Simulation summary

1. ZnCdAl2Cl8 (P1): SevenNet-l3i5+D3(BJ) (machine-learned potential) shear modulus (Hill average) 5.61 GPa, Young's modulus (Hill average) 13.84 GPa, highest zone-centre vibration of the computed cell 510.8 cm⁻¹, energy of mixing from CdAlCl4 and ZnAlCl4 in the P-1 structure 0.907 meV/atom, Poisson's ratio (Hill average) 0.234
2. tetragonal TiSi (P4/mmm): PBEsol+SOC density of states within about 0.2 eV of the Fermi level 0.506 states/eV per atom, mean Fermi velocity 4.916 10⁵ m/s
3. trigonal TiSnTaSe₆ (P3m1): HSE06+D3(BJ) elastic constant C33 62.12 GPa, elastic constant C44 19.54 GPa, Poisson's ratio (Hill average) 0.225
4. monoclinic CuTe₂S (Cm), keeping the AgTe₂S lattice: HISS density of states within about 0.2 eV of the Fermi level 0.236 states/eV per atom, mean Fermi velocity 5.628 10⁵ m/s
5. hexagonal Ca₂Cu₂AsSb (P6̄m2), biaxially strained by -1.2% in the (101̄0) plane: MS-PBEl density of states within about 0.2 eV of the Fermi level 0.179 states/eV per atom, energy relative to the unstrained cell 2.900 meV/atom, mean in-plane stress, positive in tension -1.541 GPa
6. trigonal Ga₃Al₂BAs₆ (P3m1): PET-OMAD-S (machine-learned potential) elastic constant C44 35.17 GPa, Poisson's ratio (Hill average) 0.267, Vickers hardness (empirical estimate) 6.001 GPa, longitudinal speed of sound in a polycrystal 5.151 km/s, transverse speed of sound in a polycrystal 2.904 km/s, elastic Debye temperature 347.3 K
7. tetragonal GaIn₄N₅ (I4/m): SevenNet-l3i5 (machine-learned potential) lowest optical phonon at the zone centre (negative if imaginary) -157.6 cm⁻¹
8. tetragonal Cu₂InGaTe₄ (I4̄2m): DFT (PBEsol) elastic constant C44 31.48 GPa, Poisson's ratio (Hill average) 0.312, longitudinal speed of sound in a polycrystal 3.723 km/s, transverse speed of sound in a polycrystal 1.945 km/s, elastic Debye temperature 213.0 K
9. tetragonal NbPt₆Ga (P4/mmm): DFT (PBEsol) elastic constant C33 350.9 GPa, elastic constant C44 110.0 GPa, Poisson's ratio (Hill average) 0.335, longitudinal speed of sound in a polycrystal 4.589 km/s, transverse speed of sound in a polycrystal 2.285 km/s, elastic Debye temperature 308.8 K
10. monoclinic W₂SeS₂Te (Cm), +1% uniaxial strain parallel to [001]: r2SCAN+rVV10 energy relative to the unstrained cell 1.220 meV/atom, uniaxial stress, positive in tension 1.885 GPa
11. AlPSe3 (C2/m): r2SCAN+D3(BJ) energy of formation -0.43 eV/atom
12. Cd3ZnSe4 (Cm): MACE-MPA-0 (machine-learned potential) volume 28.5 Å³/atom
13. tetragonal Ge₃Si₂C (I4̄m2), at 2.5 GPa: DFT-LDA density of states within about 0.2 eV of the Fermi level 0.053 states/eV per atom
14. La2TeSeS (P2/m): SCAN+rVV10 mean electron mass 0.59 m_e
15. Ti3Ni2Ag3 (P-62m): DFT (PBEsol) computed band gap 0.00 eV
16. tetragonal Y₃CoZn₂ (P4/mmm): DFT-LDA density of states within about 0.2 eV of the Fermi level 0.911 states/eV per atom, largest spin moment on one atom 0.000 μB
17. rhombohedral Al₂B₃P₄Sb (R3m): DFT-LDA volume 15.9 Å³/atom
18. C49 ZrSi₂, +1.5% uniaxial strain parallel to [100]: HSE06 hybrid DFT (remark: without LO-TO splitting) top optical phonon 447 cm-1
19. hexagonal LaFCl₂ (P6₃/mmc): PBEsol+D3 lowest optical phonon at the zone centre (negative if imaginary) 42.50 cm⁻¹
20. orthorhombic TaVN₂ (Pmm2): BLYP density of states within about 0.2 eV of the Fermi level 0.102 states/eV per atom
21. rhombohedral CaYIrRh₃ (R3m), +3.6% [0001]/[11̄00] shear strain: LAK density of states within about 0.2 eV of the Fermi level 0.768 states/eV per atom
22. tetragonal WMoPt₄ (P4/mmm): r2SCAN meta-GGA lowest optical phonon at the zone centre (negative if imaginary) 44.15 cm⁻¹
23. tetragonal LaScNb₂O₈ (I4̄): HSE06 hybrid DFT computed band gap 5.17 eV
24. ScAlIn (F-43m): HSE06 hybrid DFT energy of formation -0.16 eV/atom